[HSE06] baddeleyite (zirconium oxide), Ni_{Zr}, total magnetization (μB): 2 for q = 0, 1 for q = -1 (remark: the same atoms are lower as another defect): mass-weighted displacement ΔQ between the charge states (0/-1) = 2.69 amu^½ Å, largest displacement of an atom between the charge states (0/-1) = 0.19 Å
[r2SCAN] H_i in a-In-La-O (In:La = 5:1), charge state -1, H forms a hydroxyl on an O with two In neighbours (2.15, 2.18 Å) and one La (2.64 Å), nearest other O 2.35 Å from H (remark: a learned potential made the glass; this method's wavenumbers just missed their lab check): harmonic O-H stretch wavenumber = 3708 cm-1, O-H bond length = 0.966 Å, Bader charge of H = 0.55 e
[optB86b-vdW on r2SCAN geometries] dinickel silicide [No. 62], Moᵢ migration, short axis b, intermediate axis a, long axis c (remark: not checked against measurements; the whole cell distorts, so it may depend on the cell's size): migration barrier (along [010]) = 1.92 eV, migration barrier (in all three dimensions) = 2.21 eV, solution energy at the highest saddle (against bulk Mo) = 5.54 eV
[HSE06 (partly with r2SCAN force constants) + T-matrix and Boltzmann transport] wurtzite ZnO [P63mc], Sr on Zn's site, neutral, 1e20 defects/cm³ (remark: the same calculation in r2SCAN missed its lab check; the longest shear waves are probably too slow): mean phonon-defect scattering rate from the force-constant change alone (0.5 THz) = 0.083 ns⁻¹, mean phonon-defect scattering rate from the force-constant change alone (1 THz) = 1.3 ns⁻¹
[r2SCAN] La segregant at the Σ3 (112)[1-10] STGB in bcc Mo, energetically preferred site, 0.73 nm² of boundary area per solute atom: shortest La-Mo distance from the solute = 2.72 Å, Bader charge of the La solute = 0.50 e, Voronoi volume of the La solute = 17.6 Å³
[harmonic transition-state theory on rev-vdW-DF2] the reaction MoOCl4* → MoOCl3* + Cl* on Si-terminated tetragonal MoSi2(112) precovered with 6.5 CH3 per nm², 1.24 nm² cell (remark: this method missed its lab check on clean surfaces' barriers; the surface itself rearranges; the layer rearranges into a higher form than its reference, and a lower one may exist; an adsorbed state may be short-lived; the layer has a lower arrangement that the search missed; the barrier may be too high, as the path starts above the reactants' lowest state; may include a further rebuilding of the surface; may be too fast, as any rise to the separated fragments isn't counted): log10 of the forward rate constant in s⁻¹ (200 °C) = 6.1, log10 of the forward rate constant in s⁻¹ (300 °C) = 7.2, log10 of the forward rate constant in s⁻¹ (400 °C) = 8.0
[r2SCAN] V2AlC [P63/mmc], O trapped at a vacancy of V, O next to 3 Al and 1 V, including the vacancy's formation, O taken from O2 gas, removed V referred to the pure element (remark: not checked against measurements): solution energy (without zero-point energy) = 0.03 eV, solution energy (with zero-point energy) = 0.07 eV
[PBEsol on r2SCAN geometries] Ni2Al3 [P-3m1], Li on Ni's site (remark: not checked against measurements): solution energy (against bulk Li and bulk Ni) = 1.61 eV
[rev-vdW-DF2] one Ta atom filling a single Ti vacancy 4.7 Å beneath the Si-terminated (111) facet of TiSi₂ (C54), indices refer to a cell with a < b < c (remark: the clean surface is partly reconstructed): distance from Ta to the nearest Ti = 3.17 Å
[optB88-vdW//rev-vdW-DF2] reaction ZrHCp2Cl* → ZrCp2Cl* + H* on Al-terminated D023-ZrAl3(110) (remark: the same calculation in rev-vdW-DF2 missed its lab check; an earlier saddle may be higher): activation barrier from the adsorbed reactant = 0.73 eV
[HSE06] interstitial H in amorphous InGaZnO₄ (cooling rate of 270 × 10¹² K/s), 168-atom supercell, sample 5 (remark: a learned potential made the glass; the activation energy is too high, to judge by measurements): long-range migration barrier from the deepest site (charge +1) = 0.99 eV
[RPBE on r2SCAN geometries] zirconium diboride [No. 191], Si impurity, chemical potentials bounded by the elemental phases or spontaneous vacancy formation, competing compounds not considered (remark: not checked against measurements; may not be converged with the cell's size; this route is in doubt): equilibrium activation energy of diffusion as an interstitial, from its most stable site (Zr-rich) = 10.67 eV, equilibrium activation energy of diffusion as an interstitial, from its most stable site (B-rich) = 9.17 eV
[r2SCAN+rVV10] GeSe₂ in the amorphous state, one H2 molecule, at the transition state in the bottleneck of one simulation cell, centered 2.29 Å from the nearest atom of the unperturbed glass, shortest contact H···Se 2.49 Å (remark: a learned potential made the glass): harmonic wavenumber of the guest with the glass held still (highest mode) = 4260 cm-1, harmonic wavenumber of the guest with the glass held still (2nd highest mode) = 620 cm-1, harmonic wavenumber of the guest with the glass held still (3rd highest mode) = 370 cm-1, harmonic wavenumber of the guest with the glass held still (4th highest mode) = 300 cm-1, harmonic wavenumber of the guest with the glass held still (5th highest mode) = 290 cm-1
[r2SCAN] amorphous indium gallium zinc oxide with an atomic ratio of In:Ga:Zn = 2:1:2, In atom (bonded to 5 O at 2.10 to 2.18 Å), sample 7, generated by quenching, no defect introduced (remark: such values missed their lab check, which had only other elements; a learned potential made the glass): quadrupole coupling C_Q of ¹¹⁵In = 160 MHz, field-gradient asymmetry η = 0.22
[r2SCAN] amorphous indium gallium zinc oxide with an atomic ratio of In:Ga:Zn = 5:1:6, Ga atom (bonded to 4 O; 3.06 Å from the defect) at interstitial H (charge +1; as a hydroxyl; nearest metals In at 2.6 Å, Zn at 2.7 Å, In at 2.8 Å, In at 2.8 Å and Ga at 2.9 Å) (remark: such values missed their lab check; a learned potential made the glass): quadrupole coupling C_Q of ⁷¹Ga = -16.6 MHz, field-gradient asymmetry η = 0.73
[r2SCAN] amorphous In2O3, In atom (bonded to 6 O at 2.08 to 2.27 Å), defect-free, quenched sample 5 (remark: such values missed their lab check, which had only other elements; a learned potential made the glass): quadrupole coupling C_Q of ¹¹⁵In = -189 MHz, field-gradient asymmetry η = 0.47